First-principles data

Task: estimate the r²SCAN result for Sn₂TaSc₂B₄ in P6̄m2, No. 187.
Answer: density 7.25 g/cm³, energy above competing phases 93 meV/atom, cohesive energy 5.95 eV/atom and states at Fermi level 0.22 per eV per atom

Task: estimate the r2SCAN+D4 result for Ta2BSe2 in P63/mmc.
Answer: density 9.41 g/cm³, energy above competing phases 296 meV/atom and states at Fermi level 0.36 per eV per atom

Task: estimate the r²SCAN result for InS in Pnnm, No. 58.
Answer: density 4.88 g/cm³
Measurements on it find a density of 5.18 g/cm³.

Task: estimate the r²SCAN result for Ga₄PtPd in P4/mmm, No. 123.
Answer: density 9.26 g/cm³, energy above competing phases 13 meV/atom, cohesive energy 4.05 eV/atom and states at Fermi level 0.35 per eV per atom

Q: What does PBE give for Zr₄CN₂S₂ in R3̄m, No. 166?
A: The density is 5.70 g/cm³, the energy above competing phases is 30 meV/atom, the cohesive energy is 7.02 eV/atom and the states at Fermi level is 0.08 per eV per atom.

Q: What does PBEsol give for Rb₃Nb₃O₁₂B₂ in P31m, No. 157?
A: The density is 4.61 g/cm³.

Task: estimate the r²SCAN result for Sc3TcAg2 in P4/mmm.
Answer: density 6.59 g/cm³, energy above competing phases 19 meV/atom, cohesive energy 4.29 eV/atom and states at Fermi level 0.86 per eV per atom

Q: What does r2SCAN+rVV10 give for ThCN in C2/m?
A: The density is 8.53 g/cm³, the energy above competing phases is 46 meV/atom and the cohesive energy is 7.48 eV/atom.